{"formula": "cleavage of fluorine from surface-bound TaF2, with TaF and F both staying adsorbed, on TaSi2(10-12) terminated by silicon", "xc": "rev-vdW-DF2", "remark": "this method missed its lab check", "activation energy (Ea) relative to the adsorbed reactant state [eV]": 0.17}
{"formula": "low-density a-InGaZnO4 model with ρ = 4.75 g·cm⁻³", "case": "O atom (neighbours Zn at 1.89 Å (which has 4 O), In at 2.07 Å (3 O), In at 2.15 Å (5 O); 2.95 Å from the defect) at an O vacancy holding one H (charge 0; as H on metal; the missing O was bonded to 2 In, 1 Ga and 1 Zn; nearest metals Zn at 2.0 Å, Ga at 2.2 Å, In at 2.6 Å, In at 2.9 Å and Ga at 3.2 Å)", "xc": "LAK on r2SCAN geometries", "remark": "a learned potential made the glass; this form is never the stable one in HSE06", "s-orbital spin population in the atom's PAW sphere [electrons]": 0.008, "α minus β p-electron population in the atom's PAW sphere [electrons]": 0.080}
{"formula": "amorphous phase of In-Ga-Zn-O with 1:3:2 cation stoichiometry", "case": "In atom (bonded to 5 O; 3.14 Å from the defect) at interstitial H (charge -1; as a hydroxyl; nearest metals Ga at 2.4 Å, Zn at 2.7 Å, Ga at 2.9 Å, In at 3.1 Å and In at 3.2 Å)", "xc": "HSE06 on r2SCAN geometries", "remark": "such values missed their lab check, which had only other elements; a learned potential made the glass; metals trap two of the electrons, and in HSE06 such forms are almost never as stable as charge +1; includes a lasting rearrangement of the glass", "C_Q(¹¹⁵In) [MHz]": -300}
{"formula": "MoO2I2(a) → MoO2I(a) + I(a) on the Mo(110) surface with a preadsorbed carbon density of 8.9 atoms/nm²", "case": "1.12 nm² cell", "xc": "harmonic transition-state theory on r2SCAN+rVV10//rev-vdW-DF2", "remark": "the same calculation in rev-vdW-DF2 missed its lab check on clean surfaces' barriers; the layer has a lower arrangement that the search missed; the surface itself rearranges; the layer rearranges into a higher form than its reference, and a lower one may exist; may include a further rebuilding of the surface", "log₁₀ of the reaction probability per gas-surface collision at 300 °C, without blocking by the layer": 0.0}
{"formula": "monoclinic (P21/c) Hf0.25Zr0.75O2 with uncompensated vacancies on 4.69% of the O sites", "case": "stress-free, one quasi-random Zr24Hf8O61 cell", "xc": "r2SCAN+rVV10", "average Born effective charge of Hf [e]": 5.41, "average Born effective charge of Zr [e]": 5.02, "average Born effective charge of O [e]": -2.68}
{"formula": "a-HfO2 with an OH site density of 6.7 sites/nm²", "case": "reaction O-H* + Ru(C6H6)(chd) → O-Ru(chd)(C6H6·H)* (Ru(C6H6)(chd) = (benzene)(1,3-cyclohexadiene)ruthenium), 1.19 nm² cell", "xc": "HSE06-D3(BJ)//r2SCAN+rVV10", "remark": "r2SCAN+rVV10 missed its lab check on barriers; a lower path may exist; one patch of a glass that a learned potential made", "reaction barrier from the adsorbed state [eV]": 2.30, "transition-state energy relative to the separated reactants [eV]": 0.78}
{"formula": "cubic W (wolfram)", "sg": "Im-3m", "case": "in hydrostatic tension", "xc": "r²SCAN", "energy change ΔE from the unstrained state at 0.8% average linear strain [meV atom⁻¹]": 8.9, "energy change ΔE from the unstrained state at 2% average linear strain [meV atom⁻¹]": 54.0, "energy change ΔE from the unstrained state at 4% average linear strain [meV atom⁻¹]": 203.2, "energy change ΔE from the unstrained state at 6% average linear strain [meV atom⁻¹]": 430.0, "energy change ΔE from the unstrained state at 8% average linear strain [meV atom⁻¹]": 719.1, "energy change ΔE from the unstrained state at 10% average linear strain [meV atom⁻¹]": 1057.5}
{"formula": "single gas-phase pair of neutral Cu and Hg atoms", "case": "lowest electronic state found, head-on collision, by centre-of-mass energy", "xc": "scalar-relativistic MP2", "remark": "not checked against measurements", "minimum approach distance at an energy of 1 eV [Å]": 2.028, "minimum approach distance at an energy of 3 eV [Å]": 1.868, "minimum approach distance at an energy of 10 eV [Å]": 1.643, "minimum approach distance at an energy of 30 eV [Å]": 1.410, "minimum approach distance at an energy of 100 eV [Å]": 1.142, "minimum approach distance at an energy of 300 eV [Å]": 0.898}
{"formula": "amorphous phase of In-Ga-Zn-O with 2:2:1 cation stoichiometry", "case": "O atom (bonded to 2 In and 2 Ga; 3.15 Å from the defect) at interstitial H (charge -1; as H on metal; nearest metals Zn at 1.6 Å, In at 1.9 Å, In at 3.0 Å, Zn at 3.3 Å and Zn at 3.3 Å)", "xc": "HSE06 on r2SCAN geometries", "remark": "such values missed their lab check; a learned potential made the glass; usually not the lowest form at this charge; includes a lasting rearrangement of the glass", "¹⁷O quadrupole coupling constant (C_Q) [MHz]": -2.02}
{"formula": "gas-phase electron-impact dissociative ionization e + HfCl3(OH) → HfCl3⁺ + OH + 2e", "xc": "CCSD(T)//ωB97X-D3(BJ)", "remark": "not checked against measurements", "thermochemical onset at 0 K [eV]": 13.60}
{"formula": "Sc-doped layered hexagonal GaN (41.7% of cation sites, layers held flat)", "case": "clamped to the wurtzite phase's (0001) plane at 0% biaxial strain, one quasi-random Ga28Sc20N48 cell", "xc": "HSE06 on r2SCAN+rVV10 geometries", "remark": "not checked against measurements", "top of the valence band relative to that in the wurtzite film after aligning at the anion sites [eV]": 0.92, "energy of the lowest unoccupied state measured from the wurtzite film's, with the anions as the common reference [eV]": 0.11}
{"formula": "diamond cubic elemental silicon", "sg": "Fd-3m", "case": "silicon–tin defect pair (Si(i)–Sn(Si)), charge +1, spin 1/2, about Cs symmetry", "xc": "r2SCAN on HSE06 geometries", "remark": "this charge is never the stable one", "sum of Si atomic spin populations [electrons]": 0.99, "sum of Sn atomic spin populations [electrons]": 0.01}
{"formula": "CH3O/Ru(0001) with 1.3 EtCp nm⁻² preadsorbed", "case": "1.59 nm² cell", "xc": "rev-vdW-DF2", "remark": "this method missed its lab check on clean surfaces; the clean surface's cell may differ in width", "adsorption energy penalty vs. the clean surface (positive = weaker binding) [eV]": 0.12}
{"formula": "m-zirconium(IV) oxide", "case": "vacancy on the oxygen sublattice, on the O site with 3 Zr neighbours at a mean 2.09 Å, net spin 0 μB at charge +2 and 1 μB at charge +1", "xc": "HSE06 + one-dimensional multiphonon theory", "remark": "from an extrapolated curve; near or past the s-wave limit, so it only shows fast capture; such values missed their lab check badly, and real capture can be far faster", "direct multiphonon electron capture cross-section at 300 K, charge state +2 [cm²]": 1.8e-14, "direct multiphonon electron capture cross-section at 150 K, charge state +2 [cm²]": 2.4e-14, "direct multiphonon electron capture cross-section at 450 K, charge state +2 [cm²]": 1.6e-14, "direct multiphonon electron capture coefficient at 300 K for the defect in charge state +2 [cm³/s]": 1.2e-07, "Ea of the electron capture cross section around 300 K, defect initially in charge state +2 [eV]": -0.01}
{"formula": "gaseous Fe(CO)3(PH3)⁻", "case": "doublet, anion of: tricarbonyl(phosphine)iron", "xc": "ωB97X-D3(BJ)", "smallest iron–carbon internuclear separation (central atom to ligand) [Å]": 1.761, "longest centre–ligand distance r_max(Fe–C) [Å]": 1.768, "distance between Fe and P [Å]": 2.140, "minimum bond angle θ(C–Fe–C) [deg]": 99, "widest angle at iron between two Fe–C bonds [deg]": 121, "smallest carbon–iron–phosphorus angle [deg]": 99}
{"formula": "a-SiO2 with an OH site density of 4.1 sites/nm²", "case": "(1-ethyl-1,4-cyclohexadiene)(ethylbenzene)ruthenium adsorbed on a full inhibitor layer of bis(dimethylamino)dimethylsilane (bound by SiMe2(NMe2)2 + H* → SiC4H12N* + C2H7N; 2.1 per nm²), less one molecule per cell,, 1.45 nm² cell, gas at 10 Pa", "xc": "transition-state theory on rev-vdW-DF2//r2SCAN+rVV10", "remark": "not checked against measurements; one patch of a glass that a learned potential made; the reference layer relaxed to a lower form; the slab has a lower form; with estimated vibrations", "log10 of the fractional coverage of physisorbed or chemisorbed intact molecules in equilibrium with the gas at 250 °C, not counting reactions": -6.8}
{"formula": "amorphous In-Zn oxide (In:Zn = 1:1)", "case": "O atom (bonded to 3 In and 1 Zn; 2.79 Å from the defect) at an O vacancy (charge 0; the missing O was bonded to 3 In and 1 Zn; nearest metals In at 2.0 Å, In at 2.4 Å, Zn at 2.6 Å, In at 2.8 Å and Zn at 3.4 Å)", "xc": "LAK on r2SCAN geometries", "remark": "such values missed their lab check; a learned potential made the glass", "¹⁷O quadrupole coupling constant (C_Q) [MHz]": -2.72}
{"formula": "amorphous In-Ga-Zn oxide (In:Ga:Zn = 4:2:3)", "case": "O atom (bonded to 1 In and 2 Ga; 3.76 Å from the defect) at interstitial H (charge -1; as H on metal; nearest metals Zn at 1.8 Å, In at 1.9 Å, Zn at 3.0 Å, Zn at 3.1 Å and In at 3.2 Å)", "xc": "r²SCAN", "remark": "such values missed their lab check; a learned potential made the glass; usually not the lowest form at this charge", "¹⁷O quadrupole coupling constant (C_Q) [MHz]": 5.43, "quadrupole asymmetry parameter η": 0.43}
{"formula": "coherently strained Cu on Al(110)", "xc": "r2SCAN+rVV10", "remark": "this method missed its lab check on wetting", "ΔEf (ML 1) per atom vs. unstrained bulk metal, negative for wetting [eV]": -0.05, "areal energy cost of depositing the first monolayer from the bulk metal (negative if favorable) [J m-2]": -0.07, "per-atom atomization energy of the first adsorbed monolayer, to free atoms and the bare substrate [eV]": 4.19, "E_buried − E_overlayer per film atom, for the first monolayer under the top substrate layer [eV]": 0.05}
{"formula": "dissociation of adsorbed CCHCHCCCH2CC into adsorbed CCHCHCCCHCC and H on Ir(211)", "xc": "non-spin-polarized r2SCAN+rVV10//rev-vdW-DF2", "remark": "the same calculation in rev-vdW-DF2 missed its lab check; these minima needn't be the lowest", "Ea,fwd (from the adjacent pre-TS minimum) [eV]": 0.778, "intrinsic reverse barrier from the local minimum adjoining the transition state on the product side [eV]": 0.299}
{"formula": "Zr substituting for Al at the Σ9 (221)[1-10] symmetric tilt grain boundary in CsCl-type NiAl", "case": "one Zr atom per 0.25 nm² of boundary, pulled along its normal at 0 K with the lateral lattice held, 56-site bicrystal 4.0 Å across at its narrowest with boundaries 14 Å apart, strain counted from the clean bicrystal's length", "xc": "r²SCAN", "remark": "a lower structure of the boundary may exist; not fully relaxed", "largest void radius r_void to the nearest atomic center at ε = 24% [Å]": 3.0, "largest lateral slip between neighbouring atoms (at 24% strain) [Å]": 0.8}
{"formula": "tetragonal (P42/nmc) HfO2 with Y on 12.5% of the cation sites and compensating vacancies on 3.12% of the O sites, with the dopants filling adjacent cation planes in turn, normal to the polar phase's a axis", "case": "stress-free, Hf28Y4O62 cell", "xc": "HSE", "remark": "the same calculation in r2SCAN+rVV10 missed its lab check; the tetragonal cell is distorted, and is tetragonal only on average", "one third of the trace of the static dielectric tensor at fixed strain": 28.2, "minimum principal static dielectric constant (clamped, constant strain)": 21.5, "second-largest principal static permittivity at constant strain": 28.2, "largest principal static dielectric constant at fixed strain": 35.0}
{"formula": "pristine RuAl(110)", "case": "Cl atom (in Cl4Mo; bonded to Mo, and to Al of the surface) of reacted MoCl5 (split into Cl4Mo (on Al and Ru) and Cl (on Al and Ru)), coverage 1.00 per nm²", "xc": "PBEsol ΔSCF on r2SCAN+rVV10 geometries", "remark": "not checked against measurements; other products may be lower", "Cl 2p3/2 binding energy shift relative to Cl bonded to H in gas-phase HCl (work function of the adsorbate-free surface added) [eV]": -3.90}
{"formula": "bare CoSi2(111), ending in a Si-Co-Si trilayer", "case": "C atom (bonded to 3 H and C) of intact adsorbed EtSH, coverage 0.91 per nm²", "xc": "r2SCAN ΔSCF on r2SCAN+rVV10 geometries", "remark": "not checked against measurements", "initial-state part of the C 1s shift (relative to C bonded to 3 H and C in gaseous EtSH, after adding the adsorbate-free surface's work function) [eV]": 1.34}
{"formula": "beta-Si3N4", "sg": "P63/m", "case": "N on Si's site, charge -2, spin 1/2, about C1 symmetry, nucleus: Si with 4 N at 1.73 to 1.78 Å, 2.76 Å from the atom with the most spin", "xc": "r2SCAN on HSE06 geometries", "remark": "the isotropic part lacks core polarization", "isotropic part of the ²⁹Si hyperfine tensor [MHz]": -16.4, "anisotropic ²⁹Si hyperfine constant b (A∥ = a + 2b) [MHz]": -2.18}
{"formula": "dissociation of adsorbed C2H5 into adsorbed CH3CH and H on the Si/Ti-terminated Ti5Si3(0001) surface", "xc": "r2SCAN+rVV10//rev-vdW-DF2", "remark": "the same calculation in rev-vdW-DF2 missed its lab check; run without spin, with rev-vdW-DF2's change with spin added; the program warned about an electronic state; the barrier may be too low, as DFT didn't follow the whole path", "activation energy (Ea) relative to the adsorbed reactant state [eV]": 1.05}
{"formula": "ZnO (P63mc) with Hf on 2.78% of the Zn sites (1.2×10²¹ cm⁻³)", "case": "periodic array of neutral dopants, at the undoped r2SCAN lattice, no spin-orbit coupling", "xc": "TASK on r2SCAN geometries", "remark": "not checked against measurements", "electron–dopant coupling strength (RMS matrix element × cell volume, Δk = 0.60 Å⁻¹, 1.05 eV from the CB edge) [eV Å³]": 31}
{"formula": "gaseous TeHI", "case": "name: hydridoiodotellurium", "xc": "binary-encounter-Bethe (BEB) theory on Hartree-Fock orbitals with an ωB97M-V threshold", "remark": "not checked against measurements", "total electron impact ionisation cross-section at 10 eV [Å²]": 0.467, "total electron impact ionisation cross-section at 12 eV [Å²]": 1.57, "total electron impact ionisation cross-section at 15 eV [Å²]": 3.78, "total electron impact ionisation cross-section at 20 eV [Å²]": 6.62, "total electron impact ionisation cross-section at 30 eV [Å²]": 9.61, "total electron impact ionisation cross-section at 50 eV [Å²]": 11.1}
{"formula": "cubic Nb (columbium)", "sg": "Im-3m", "case": "Al dissolved", "xc": "r²SCAN", "remark": "this method missed its lab check on differences between solutes", "equilibrium Ea for diffusion via vacancies, from the ground-state site [eV]": 3.42}
{"formula": "gas-phase reaction Rh(EtCp)(chd) → Rh(EtCp) + chd", "case": "chd: 1,3-cyclohexadiene", "xc": "a collision-limit estimate on r2SCAN-D4//PBE0-D3(BJ) with Lindemann falloff", "remark": "not checked against measurements; the products need a change of spin", "log10 of the upper limit to the rate constant in s⁻¹ at 300 °C in 100 Pa of N2": -10.8}
{"formula": "amorphous phase of In-Ga-Zn-O with 1:2:1 cation stoichiometry", "case": "O atom (neighbours Ga at 1.96 Å (which has 5 O), In at 2.07 Å (5 O), In at 2.12 Å (6 O); 3.97 Å from the defect) at an O vacancy (charge 0; the missing O was bonded to 2 Ga and 1 Zn; nearest metals Zn at 1.6 Å, Ga at 1.6 Å, Ga at 1.6 Å, Ga at 3.1 Å and Ga at 3.3 Å)", "xc": "HSE06 on r2SCAN geometries", "remark": "such values missed their lab check; a learned potential made the glass", "¹⁷O quadrupole coupling constant (C_Q) [MHz]": 5.54, "quadrupole asymmetry parameter η": 0.72}
{"formula": "gaseous Sn(CH2tBu)Cl3", "case": "name: trichloro(neopentyl)tin", "xc": "binary-encounter-Bethe (BEB) theory on Hartree-Fock orbitals with an ωB97M-V threshold", "remark": "not checked against measurements", "Maxwell-averaged electron ionisation rate coefficient ⟨σv⟩ at Te = 2 eV [m³/s]": 3.1e-16, "Maxwell-averaged electron ionisation rate coefficient ⟨σv⟩ at Te = 3 eV [m³/s]": 3.3e-15, "Maxwell-averaged electron ionisation rate coefficient ⟨σv⟩ at Te = 5 eV [m³/s]": 2.7e-14, "Maxwell-averaged electron ionisation rate coefficient ⟨σv⟩ at Te = 10 eV [m³/s]": 1.6e-13}